amorphous Al2O3, H on O's site, mean over sites by HSE06 (remark: this method failed its lab check; a learned potential made the glass) => (0/+) donor level above the valence band 5.27 eV, (0/+) donor level below the conduction band 0.19 eV, (-/0) acceptor level above the valence band 4.38 eV, (-/0) acceptor level below the conduction band 1.09 eV, (-/+) transition level above the valence band 4.82 eV, (-/+) transition level below the conduction band 0.64 eV